Simulation summary

Task: estimate the an optimally tuned hybrid (PBE-based) result for Li2ZrF6 (P-31m).
Answer: tuned short-range exact-exchange admixture 43.7 % and ⟨r²⟩ − ⟨r⟩² of the Wannier function used for tuning 0.60 Å²

Q: What does an optimally tuned hybrid (PBE-based) give for orthorhombic YGaGeO5 (Pbam)?
A: The tuned short-range exact-exchange admixture is 28.2 % and the ⟨r²⟩ − ⟨r⟩² of the Wannier function used for tuning is 0.91 Å².